AlSi2Tb(0001) surface (P-3m1) by DFT (r2SCAN) -> vacuum work function 4.28 eV
Fe13Si2 (P-1), (101) surface by DFT (r2SCAN) -> vacuum work function 4.01 eV
ScCu3Al2 (P-3m1), (10-13) surface by DFT (r2SCAN) -> vacuum work function 3.98 eV
B3TiV(151) surface (Cmcm) by DFT (r2SCAN) -> vacuum work function 4.22 eV
AlFe3Sc2(21-31) surface (R-3m) by DFT (r2SCAN) -> vacuum work function 3.51 eV
Cd3Dy2Ni2(010) surface (Cmmm), spin polarization neglected by DFT (r2SCAN) -> vacuum work function 3.58 eV
N3Zr4(101) surface (C2/m) by DFT (r2SCAN) -> vacuum work function 2.97 eV
N4Ti6Zn(130) surface (Cmcm) by DFT (r2SCAN) -> vacuum work function 3.50 eV
Ge6Mn6Sc(0001) surface (P6/mmm) by DFT (r2SCAN) -> vacuum work function 5.02 eV
Ge3Pt2(210) surface (Pnma) by DFT (r2SCAN) -> vacuum work function 4.70 eV
Au5Pt4(411) surface (I4/mmm) by DFT (r2SCAN) -> vacuum work function 5.48 eV
Ga2InY2(310) surface (P4/mbm) by DFT (r2SCAN) -> vacuum work function 3.81 eV
Heusler Co2MnSn(110) surface by r²SCAN+rVV10 -> vacuum work function 4.56 eV
MgZr5Ru6 (Immm), (123) surface by DFT (r2SCAN) -> vacuum work function 4.19 eV
HfW (Pm-3m), (111) surface by DFT (r2SCAN) -> vacuum work function 3.95 eV
ruthenarsenite (AsRu), (011) surface by DFT (r2SCAN) -> vacuum work function 5.00 eV
GePtSm(101) surface (Pnma) by DFT (r2SCAN) -> vacuum work function 2.99 eV
NbW4 (R-3m), (01-18) surface by DFT (r2SCAN) -> vacuum work function 4.36 eV
Er2GaS(111) surface (Cmcm) by r²SCAN+rVV10 -> vacuum work function 3.41 eV
IrSiTi(210) surface (Pnma) by DFT (r2SCAN) -> vacuum work function 4.65 eV
NiSi2(111) surface (Fm-3m), spin polarization neglected by DFT (PBEsol) -> vacuum work function 4.61 eV; vs observed: NiSi2 (Fm-3m): work function = 5.03 eV
Dy2Hg3(105) surface (I4/mmm) by DFT (r2SCAN) -> vacuum work function 3.78 eV
Cu2Te3(112) surface (C2/m) by r²SCAN+rVV10 -> vacuum work function 5.00 eV
IrPt4 (R-3m), (0001) surface by DFT (r2SCAN) -> vacuum work function 5.59 eV